Simulation summary

| crystal | symmetry | case | method | calculated direct band gap [eV] |
|---|---|---|---|---|
| Pb3S5Sn2 | C2/m | (010) slab, 8.8 Å slab | DFT (r2SCAN) | 0.858 |